1. CaPbSn2O6 in I-42m, no. 121: DFT (PBE) average electron effective mass 0.39 m_e
2. α-AlF3 in R-3c, no. 167, under 6 GPa pressure: DFT (PBE) average electron effective mass 0.54 m_e
3. HfZr2TiO8 in Pm, no. 6: DFT (PBE) average electron effective mass 1.26 m_e
4. LiLa4AuO8 in Cmmm, +4.5% uniaxial strain along [001]: r2SCAN+D3(BJ) average electron effective mass 1.23 m_e
5. ordered Na0.25Li0.75H in Pmmm, no. 47, +1.5% isotropic strain within the (100) plane: mBJ average electron effective mass 0.54 m_e
6. Pb3HfTi2O9 in P4mm, no. 99: LAK average electron effective mass 0.88 m_e
7. GeSi2O6 in C2, no. 5, +2.4% [100] uniaxial strain: DFT (PBE) average electron effective mass 0.55 m_e
8. WMoTe4 in P-6m2: rSCAN average electron effective mass 0.47 m_e
9. InGaO3 in R-3, no. 148, -2.4% isotropic strain within the (0001) plane: GLLB-SC average electron effective mass 0.26 m_e
10. ordered Ge0.125Si0.875C in P3m1, no. 156: DFT (PBE) average electron effective mass 0.36 m_e
11. InGaS2 in P63mc, +1.5% biaxial strain in the (0001) plane: DFT (LDA) average electron effective mass 0.12 m_e
12. cubic BaTiO3 in Pm-3m, no. 221, +1% axial strain along [110] at fixed cross-section: DFT (PBEsol) average electron effective mass 0.58 m_e; vs experimental value: BaTiO3 (P4mm): electron mass 6.5 m_e (n-type)
13. SrCaHf2O6 in P4/mmm: DFT (LDA) average electron effective mass 0.46 m_e
14. B1 NaH: DFT (PBEsol) average electron effective mass 0.46 m_e
15. NaNF6 in Fm-3m, no. 225: AM05 average electron effective mass 1.36 m_e
16. SnGeSiN4 in Pm, no. 6: DFT (r2SCAN) average electron effective mass 0.27 m_e